Calculated properties

We ran r2SCAN+rVV10 on the reaction Al-N + H2 → Al-H + H-N of one molecule with one Al-N bond in amorphous AlN (at one 2.04 Å bond picked for a low transition state, with the attacked Al bonded to 4 N, and the leaving N to 4 Al at angles of 87°, 114° and 116° to the bond, in the product) (remark: a learned potential made the glass) and found that its Bader atomic charge Q of the attacked aluminum centre is 2.36 e, its Bader effective charge of the departing N atom is -2.01 e, its Bader charge of the molecule-derived attacking H is -0.75 e and its Bader charge of the transferred hydrogen is 0.35 e. We ran r2SCAN+rVV10 on the reaction Al-O + HCl → Al-Cl + H-O of one molecule with one Al-O bond in Al2O3 with an amorphous structure (at one 1.77 Å bond picked for a low transition state, with the attacked Al bonded to 4 O, and the leaving O to 3 Al at angles of 91° and 138° to the bond, before the molecule comes) (remark: a learned potential made the glass) and found that its Bader atomic charge Q of the attacked aluminum centre is 2.49 e and its Bader effective charge of the departing O atom is -1.66 e.